AgAlSiTe3Se (P1) / DFT-LDA / enthalpy of mixing ΔH_mix from the I-4 end members AgAlSiTe4 and AgAlSiSe4 9.269 meV atom⁻¹